Calculated properties

Calculations on the gas-phase protolysis MgCp2 + HCOOH → Mg(HCOO)Cp + CpH with ωB97X-D3(BJ) yield a new Mg–O bond length in the first product of 2.03 angstrom, a Mayer bond order (MBO) of the newly formed Mg–O bond in the first product of 0.90, a Hirshfeld partial charge on the Mg atom of the first product of 0.57 e, a H-C distance (new bond, second product) of 1.11 angstrom and a Mayer bond order (MBO) of the newly formed H–C bond in the second product of 0.92.